DFT results

| compound | symmetry | system | functional | result |
|---|---|---|---|---|
| monoclinic TiSe₂O₆ | #14 | +0.8% biaxial strain parallel to (001) | PBE0 | calculated band gap 4.68 eV |
| monoclinic HfZr₃Cu₂ | #10 | - | GGA-PBE | lattice constant a 6.046 Å; lattice constant b 4.546 Å; lattice constant c 8.840 Å; density 8.296 g/cm³; mean distance to the nearest neighbour 2.844 Å; β of the conventional cell 107.4 ° |